Computed values

Rb on the K site in K2PtF6 [P-3m1, trigonal] (1 in 12) was studied in DFT-PBE, where its substitution energy equals 0.00 eV.
Ga2TeSe [P-6m2] was studied in PBE+D3(BJ), where its bulk modulus equals 29 GPa.
The (010) surface of MgZn3O4 [Amm2] (7.9 Å film) was studied in DFT-PBE, where its surface energy equals 2.53 J/m².
Within DFT-r2SCAN, Bi on the Sb site (site 4 of 4) in ordered Ba0.5Ca0.5Sb2 [Pm, monoclinic] (1 in 16) is found to have a density of states within about 0.4 eV of the Fermi level of 0.226 states/eV per atom.
Hg on the Ti site in a sheet of TiCl3 (1 in 8) was studied in DFT-PBE, where its net spin moment of the cell equals 6 μB and its largest spin moment on one atom equals 0.744 μB.
The (010) surface plane of Pb3Se2Te [C2/m, monoclinic] (13.4 Å film) was studied in DFT-PBE, where its mean distance to the nearest neighbour equals 2.946 Å, its distance between the film's outermost nuclei equals 11.67 Å and its shortest distance between two atoms equals 2.904 Å.
Within DFT-HSE06, PdTeSe [P213] is found to have a calculated band gap of 0.00 eV.
Within DFT-PBE, a neutral Zr monovacancy in Zr2AlN [P63/mmc, hexagonal] (32-atom cell, from the pure elements) is found to have a formation energy of 3.46 eV.
Within DFT-PBEsol, the (11-20) surface plane of ordered InAs0.8Sb0.2 [R3m, rhombohedral] (4.4 Å film) is found to have an electron affinity of 3.66 eV.
Within DFT-r2SCAN, the (100) surface plane of Ni3Sn [Pmmn, orthorhombic] (8.4 Å film) (remark: doubtful) is found to have a density of states within about 0.2 eV of the Fermi level of 0.921 states/eV per atom.
Mg4SSe3 [P-6m2] was studied in revTPSS, where its calculated smallest direct gap equals 2.526 eV.
Within DFT-PBE, the (110) surface plane of Fe2CoNi [Pmmm, orthorhombic] (8.2 Å film) is found to have a mean distance to the nearest neighbour of 2.462 Å, a distance between the film's outermost nuclei of 6.152 Å and a shortest distance between two atoms of 2.445 Å.
Within rVV10, beta-PbO [Pbcm, orthorhombic] is found to have a calculated widest gap near the Fermi level of 1.843 eV and a calculated gap between filled and empty levels of 1.843 eV. Experimentally, it has a band gap of 2.7 eV (orthorhombic, indirect).
Within MACE-MPA-0 (machine-learned potential), a two-dimensional (2D) nanosheet of Ga6SeS5 is found to have a highest zone-centre vibration of the computed cell of 317.2 cm⁻¹.
Within DFT (LDA), TaNbWC3 [I4mm, tetragonal] is found to have a volume of 10.5 Å³ per atom.
Within DFT-PBE, CrB [Cmcm] is found to have a density of states within about 0.4 eV of the Fermi level of 0.669 states/eV per atom.
Within PET-OMat-S (machine-learned potential), Ti3Al8 [C2/m, monoclinic] is found to have a bulk modulus of 103 GPa.
Within DFT-PBE, the (110) surface plane of zincblende CdTe [F-43m, cubic] (16.1 Å film) is found to have a calculated smallest direct gap of 1.178 eV. In the lab, bulk CdTe (cubic, F-43m) shows a band gap of 1.44 eV (direct).
Within DFT-PBEsol, the (110) surface of ZrSnS4 [Imma] (7.7 Å film) is found to have a mean distance to the nearest neighbour of 2.442 Å, a distance between the film's outermost nuclei of 5.974 Å and a shortest distance between two atoms of 2.398 Å.
A neutral Si vacancy in VNiSi [F-43m] (24-atom cell, from the pure elements) was studied in DFT-PBEsol, where its formation energy equals 3.08 eV.
Within BLYP, the (11-20) surface plane of BaAl2P2 [P63/mmc, hexagonal] (6.0 Å film) is found to have a surface energy of 0.64 J/m².
PbCl2-type BaI2 was studied in HSE06@PBE, where its calculated band gap equals 4.41 eV.
Within DFT-PBEsol, S on the Se site in Zr2As3Se [P4mm, tetragonal] (1 in 4) is found to have a density of states within about 0.4 eV of the Fermi level of 0.247 states/eV per atom.
ordered In0.3Ga0.3Al0.4Sb [Pm, monoclinic] was studied in PBE+D3 (remark: doubtful: it includes the strain energy of another functional's geometry), where its formation energy equals -0.14 eV per atom.
Within PBE+D3(BJ), a sheet of 4H-SnS2 [P63mc] (1 layer) is found to have a cleavage energy of 0.31 J/m².
Within DFT-PBEsol, GaAlAsP [Pm] is found to have a mean distance from As to its 4 nearest neighbours of 2.437 Å and a mean distance from P to its 4 nearest neighbours of 2.380 Å.
AlGa2B3N3P3 [P31m, trigonal] was studied in DFT-r2SCAN, where its hole mass (harmonic mean over directions) equals 0.388 m_e.
Within DFT-PBE, the (110) surface plane of CoNiCu [I4mm, tetragonal] (8.8 Å film) is found to have a mean distance to the nearest neighbour of 2.436 Å, a distance between the film's outermost nuclei of 7.124 Å and a shortest distance between two atoms of 2.386 Å.
The (010) surface of Al2GeSiO7 [Cm] (11.8 Å film) was studied in DFT-PBEsol, where its electron affinity equals 4.23 eV.
Within HSE06@PBE, wurtzite ZnS is found to have a calculated smallest direct gap of 3.375 eV. When ZnS (P63mc) is measured, the band gap is 3.91 eV (2H, 2 K, gap at Gamma).
ordered Mg0.5Zn0.5O [P3m1, trigonal] was studied in RPBE, where its calculated widest gap near the Fermi level equals 1.952 eV and its calculated gap between filled and empty levels equals 1.952 eV. Experimentally, Mg0.5Zn0.5O (alloy) has a band gap of 4.5 eV (film).
Within DFT (LDA), a neutral Mo-on-Nb antisite in NbMoS4 [P-6m2] (24-atom cell, from the pure elements) (remark: doubtful: it includes the strain energy of another functional's geometry) is found to have a formation energy of 0.29 eV.